Si: the Si(001) surface with 1 B, 2 P and 1 H added, structure c62e81; PBEsol; E − E_initial: -1.69 eV
Al2O3: α-Al2O3 with 1 C, 1 N and 1 H added, and 1 Al removed, in charge state −1, structure c297f9; r2SCAN; E − E_initial: -8.79 eV
HfO2: polar orthorhombic HfO2 with 1 La, 1 O and 1 Ta added, and 2 Hf removed, in charge state −2, structure 8b4c83; PBEsol; E − E_initial: 0.02 eV
SiC: 4H-SiC with 1 B, 2 C and 1 O added, and 1 Si removed, in charge state −1, structure 1d3525; PBEsol; E − E_initial: -0.35 eV
defect complex in MgO created by introducing 1 C, 1 O and 3 H and removing 1 Mg (charge state +1, configuration 78941d); PBEsol; E − E_initial: -0.57 eV
In2O3: In2O3 with 4 F added and 1 O removed, in charge state −1, structure d4b59b; PBEsol; E − E_initial: -0.02 eV
SiO2: α-quartz with 3 Ge and 1 O added, and 3 Si removed, in charge state −2, structure 8a6755; PBEsol; E − E_initial: -1.00 eV
configuration 275669 of 4 N on Ru(0001); r2SCAN; E − E_initial: -2.12 eV
Ge: germanium with 3 O added, structure 6ac2f8; r2SCAN; E − E_initial: -4.95 eV
C: diamond with 1 N, 2 Si and 1 H added, and 4 C removed, in charge state −1, structure 63d8aa; r2SCAN; E − E_initial: -0.76 eV